| formula | system | functional | Nb–Se nearest-neighbour bond length for charge +2 [angstrom] | off-center displacement of Nb (charge state +2) [angstrom] | Nb–Se nearest-neighbour bond length for charge +1 [angstrom] | off-center displacement of Nb (charge state +1) [angstrom] | Nb–Se nearest-neighbour bond length for charge 0 [angstrom] | off-center displacement of Nb (charge state 0) [angstrom] |
|---|---|---|---|---|---|---|---|---|
| monoclinic As₂Se₃ | Nb_As, 4e position, CN = 3 (Se), average neighbour distance 2.43 Å | r2SCAN+rVV10 | 2.35 | 0.63 | 2.44 | 0.66 | 2.48 | 0.51 |